wurtzite GaN (space group P63mc), Ru on Ga's site, charge +2, spin 1/2, about Cs symmetry | r2SCAN on HSE06 geometries | integrated spin density summed over all Ga sites 0.07 electrons | integrated spin density summed over all N sites 0.32 electrons | integrated spin density summed over all Ru sites 0.60 electrons